Simulation summary

| Formula | System | Theory | Remark | Result |
|---|---|---|---|---|
| indium zinc oxide (amorphous, 1 In per 3 Zn) | O atom (bonded to 1 In and 3 Zn; 3.11 Å from the defect) at interstitial H (charge -1; as H on metal; nearest metals Zn at 1.6 Å, Zn at 1.7 Å, In at 2.7 Å, Zn at 2.7 Å and In at 2.8 Å) | DFT (r2SCAN) | such values missed their lab check; a learned potential made the glass; usually not the lowest form at this charge; the sign means little, as η is near 1 | nuclear quadrupole coupling constant C_Q of ¹⁷O 3.00 MHz; quadrupole asymmetry parameter η 0.95 |
| amorphous oxide with a metal composition of In:Ga:Zn = 2:1:1 | O atom (bonded to 3 In at 2.02 to 2.16 Å), defect-free, quenched sample 7 | HSE06 on r2SCAN geometries | such values missed their lab check; a learned potential made the glass; the sign means little, as η is near 1 | nuclear quadrupole coupling constant C_Q of ¹⁷O -4.61 MHz |
| a-InGaZnO4 model prepared by cooling at 270 K/ps | O atom (bonded to 2 In and 1 Zn; 3.09 Å from the defect) at interstitial H (charge +1; as a hydroxyl; nearest metals Ga at 2.5 Å, Zn at 2.5 Å, Ga at 2.7 Å, Ga at 3.4 Å and In at 3.4 Å) | HSE06 on r2SCAN geometries | such values missed their lab check; a learned potential made the glass | nuclear quadrupole coupling constant C_Q of ¹⁷O 3.49 MHz |
| amorphous oxide with a metal composition of In:Ga:Zn = 5:1:3 | O atom (bonded to 2 In and 1 Zn; to 2 In, 1 Ga and 1 Zn without the defect; 3.64 Å from the defect) at interstitial H (charge +1; as a hydroxyl; nearest metals In at 2.5 Å, In at 2.7 Å, Zn at 2.8 Å, In at 2.9 Å and In at 3.0 Å) | DFT (r2SCAN) | such values missed their lab check; a learned potential made the glass | nuclear quadrupole coupling constant C_Q of ¹⁷O 3.07 MHz; quadrupole asymmetry parameter η 0.89 |
| amorphous In-Ga oxide (In:Ga = 3:1) | O atom (bonded to 2 In and 1 Ga at 1.83 to 2.07 Å), defect-free, quenched sample 4 | r2SCAN with semicore states | such values missed their lab check; a learned potential made the glass | nuclear quadrupole coupling constant C_Q of ¹⁷O 5.56 MHz |
| amorphous oxide with a metal composition of In:Ga:Zn = 1:1:2 | O atom (bonded to 2 In and 2 Zn; 3.90 Å from the defect) at interstitial H (charge -1; as H on metal; nearest metals Ga at 1.6 Å, Zn at 1.9 Å, Zn at 2.3 Å, In at 3.0 Å and Zn at 3.2 Å) | DFT (r2SCAN) | such values missed their lab check; a learned potential made the glass; usually not the lowest form at this charge; includes a lasting rearrangement of the glass | nuclear quadrupole coupling constant C_Q of ¹⁷O 2.98 MHz; quadrupole asymmetry parameter η 0.17 |
| amorphous oxide with a metal composition of In:Ga:Zn = 4:1:1 | O atom (bonded to 1 In, 1 Ga and 1 Zn at 1.79 to 2.06 Å), defect-free, quenched sample 1 | r2SCAN with semicore states | such values missed their lab check; a learned potential made the glass | nuclear quadrupole coupling constant C_Q of ¹⁷O 3.86 MHz |
| amorphous oxide with a metal composition of In:Ga:Zn = 1:2:1 | O atom (bonded to 1 In and 2 Ga; 2.74 Å from the defect) at an O vacancy holding one H (charge -1; as H on metal; the missing O was bonded to 3 Ga; nearest metals In at 1.6 Å, Zn at 1.7 Å, In at 2.6 Å, Ga at 2.7 Å and Zn at 3.9 Å) | LAK on r2SCAN geometries | such values missed their lab check; a learned potential made the glass; metals trap two of the electrons, and in HSE06 such forms are almost never as stable as charge +1 | nuclear quadrupole coupling constant C_Q of ¹⁷O 4.84 MHz |
| amorphous oxide with a metal composition of In:Ga:Zn = 10:1:1 | O atom (bonded to 4 In; 3.90 Å from the defect) at an O vacancy holding two H (charge +2; as one H on metal and a hydroxyl; the missing O was bonded to 4 In; nearest metals In at 2.1 Å, In at 2.2 Å, In at 2.3 Å, In at 2.3 Å and In at 3.4 Å) | LAK on r2SCAN geometries | such values missed their lab check; a learned potential made the glass; the sign means little, as η is near 1 | nuclear quadrupole coupling constant C_Q of ¹⁷O -2.33 MHz |
| amorphous oxide with a metal composition of In:Ga:Zn = 3:1:2 | O atom (bonded to 1 Ga and 2 Zn at 1.80 to 1.89 Å), defect-free, quenched sample 6 | DFT (r2SCAN) | such values missed their lab check; a learned potential made the glass | nuclear quadrupole coupling constant C_Q of ¹⁷O 4.77 MHz; quadrupole asymmetry parameter η 0.07 |
| gallium zinc oxide (amorphous, 2 Ga per 1 Zn) | O atom (bonded to 2 Ga and 1 Zn; 2.81 Å from the defect) at an O vacancy holding one H (charge -1; as H on metal; the missing O was bonded to 2 Ga and 2 Zn; nearest metals Ga at 1.1 Å, Ga at 1.7 Å, Zn at 2.5 Å, Ga at 3.2 Å and Zn at 3.4 Å) | DFT (r2SCAN) | such values missed their lab check; a learned potential made the glass; metals trap two of the electrons, and in HSE06 such forms are almost never as stable as charge +1; includes a lasting rearrangement of the glass | nuclear quadrupole coupling constant C_Q of ¹⁷O 5.17 MHz; quadrupole asymmetry parameter η 0.31 |
| amorphous In-Ga-Zn oxide (In:Ga:Zn = 1:1:4) | O atom (bonded to 4 Zn; 3.20 Å from the defect) at an O vacancy (charge 0; the missing O was bonded to 1 Ga and 2 Zn; nearest metals Ga at 1.5 Å, Zn at 1.7 Å, Zn at 1.7 Å, Zn at 3.4 Å and Zn at 3.4 Å) | LAK on r2SCAN geometries | such values missed their lab check; a learned potential made the glass | nuclear quadrupole coupling constant C_Q of ¹⁷O 3.78 MHz |
| amorphous In-Zn oxide (In:Zn = 1:1) | O atom (bonded to 3 In at 2.07 to 2.15 Å), defect-free, quenched sample 3 | r2SCAN with semicore states | such values missed their lab check; a learned potential made the glass | nuclear quadrupole coupling constant C_Q of ¹⁷O 2.67 MHz |
| amorphous oxide with a metal composition of In:Ga:Zn = 2:2:1 | O atom (bonded to 2 In and 1 Ga; 2.75 Å from the defect) at interstitial H (charge -1; as H on metal; nearest metals In at 1.7 Å, In at 3.1 Å, In at 3.2 Å, Ga at 3.4 Å and Ga at 3.5 Å) | HSE06 on r2SCAN geometries | such values missed their lab check; a learned potential made the glass; usually not the lowest form at this charge; includes a lasting rearrangement of the glass | nuclear quadrupole coupling constant C_Q of ¹⁷O 3.19 MHz |
| indium zinc oxide (amorphous, 1 In per 5 Zn) | O atom (bonded to 1 In and 3 Zn; 3.28 Å from the defect) at an O vacancy holding one H (charge -1; as H on metal; the missing O was bonded to 4 Zn; nearest metals Zn at 1.8 Å, Zn at 1.9 Å, Zn at 2.2 Å, Zn at 2.8 Å and Zn at 3.4 Å) | HSE06 on r2SCAN geometries | such values missed their lab check; a learned potential made the glass; it may ionize in a larger cell; metals trap two of the electrons, and in HSE06 such forms are almost never as stable as charge +1 | nuclear quadrupole coupling constant C_Q of ¹⁷O 5.91 MHz |
| amorphous In2O3 | O atom (bonded to 3 In at 2.05 to 2.11 Å), defect-free, quenched sample 1 | r2SCAN with semicore states | such values missed their lab check; a learned potential made the glass | nuclear quadrupole coupling constant C_Q of ¹⁷O 4.31 MHz |